First-principles data

Within transition-state theory with Eckart tunneling on ωB97M-V//ωB97X-D3(BJ), the gas-phase protolysis Zn(C2H5)2 + CH3OH → Zn(C2H5)(CH3O) + C2H6 (remark: this method missed its lab check on rates) is found to have a log10 of the reaction efficiency k/k_coll at 100 °C in the high-pressure limit of -13.1, a log10 of the reaction efficiency k/k_coll at 200 °C in the high-pressure limit of -11.5, a log10 of the reaction efficiency k/k_coll at 300 °C in the high-pressure limit of -10.4 and a log10 of the reaction efficiency k/k_coll at 400 °C in the high-pressure limit of -9.6.